First-principles data

GGA-PBEsol predicts that Re substituting for Sr (ReSr) in tetragonal MoO4Sr (1 of 4 replaced) (remark: doubtful: the moment doesn't fit the electron count, so bands are partly filled on this k-mesh) has a net spin magnetisation per cell of 0.778 μ_B and a largest atomic spin magnetic moment of 0.408 μ_B.

TM predicts that Pb substituting for Ti (site 2 of 2) in HfZrTi2N4 (P4mm) (1 in 8) (remark: doubtful: it includes the strain energy of another functional's geometry) has a ΔE_sub of 7.3 eV.

r²SCAN predicts that neutral interstitial N (N_i) in Hf2N4NbZr (No. 119) (32 atoms per supercell) has a density of states within about 0.4 eV of the Fermi energy of 0.321 states/eV per atom.

LDA gives Al11Co7Ge (No. 1) (dopant pair: middle) a density of states within about 0.4 eV of the Fermi energy of 0.542 states/eV per atom.

HSE gives the (11-20) surface of CdTiTeO6 (P312) (7.7 Å film) a computed band gap of 3.6 eV.

GGA-PBEsol gives Al2As2BIn2P3 (No. 8) an energy of mixing ΔE_mix (reference states: In2Al2BP5 and In2Al2BAs5, both in space group Cm) of -13.80 meV/atom.

SevenNet-l3i5 (machine-learned potential) predicts that Pb substituting for Al (PbAl) in AlMn (No. 123) (1 of 16 replaced) has a ΔE_sub of 2.1 eV.

TASK predicts that Sb substituting for Te (SbTe) (next to 2 Cd and 2 Mg) in Cd2MgSTe2 (No. 8) (1 of 12 replaced) has a computed largest Eg near the Fermi energy of 2.091 eV and a computed highest occupied to lowest unoccupied eigenvalue gap of 0.000 eV.

HSE predicts that AsNbNi (No. 62) (remark: doubtful: it includes the strain energy of another functional's geometry) has a formation energy of -0.7 eV per atom.

HISS+SOC predicts that Lu2Te3 (Fddd) has a computed band gap of 1.1 eV.

r²SCAN predicts that YZr5Zn6 (Immm) has a density of states within about 0.4 eV of the Fermi energy of 0.633 states/eV per atom.

HSE gives delta-NTi a density of states within about 0.4 eV of the Fermi energy of 0.321 states/eV per atom.

GGA-PBEsol predicts that O3SnZn (No. 167) has a formation energy of -1.6 eV per atom.

r²SCAN gives the (001) surface of Sr4O3F2 (C2/m) (15.3 Å film) an ionisation energy of 4.8 eV.

r²SCAN gives FSeY (11-20) (No. 194) (5.9 Å slab) an ionisation energy of 5.9 eV.

HSE gives HfIr2Sb2Zr (No. 111) a cell volume per atom of 21 Å^3/atom.

HSEsol+SOC predicts that the (100) surface of CsTiSeS2 (P-1) (16.1 Å film) has a computed band gap of 1.8 eV.

HSE gives In4S3Se3 (No. 8) a computed largest Eg near the Fermi energy of 1.790 eV and a computed highest occupied to lowest unoccupied eigenvalue gap of 1.790 eV.

LDA predicts that Cd substituting for Cu (CdCu) in CuPt2S4 (No. 10) (1 of 4 replaced) (remark: doubtful: it includes the strain energy of another functional's geometry) has a ΔE_sub of 0.3 eV.

When BaSi2 (Pnma) is measured, the formation enthalpy is -36.6 kcal/mol, or -0.529 eV/atom (298 K). rMS-RPBEl gives trigonal BaSi2 (P-3m1) (remark: doubtful: it includes the strain energy of another functional's geometry) a formation energy of -0.3 eV per atom.

GGA-PBEsol predicts that the (110) surface of Ba2Sr2Zn (I4/mmm) (8.7 Å film) has a computed band gap of 0.0 eV.

HSEsol predicts that InAl4As3Sb2 (C2) has a computed minimum vertical band gap of 1.882 eV.

HISS predicts that Pb2SeTe (101) (No. 141) (11.2 Å slab) (remark: doubtful: it includes the strain energy of another functional's geometry) has a surface energy σ of 0.2 J/m2.

r²SCAN+rVV10 gives neutral interstitial Cd (Cd_i) in Cd5STe5Zn (No. 25) (24 atoms per supercell) a largest atomic spin magnetic moment of 0.023 μ_B.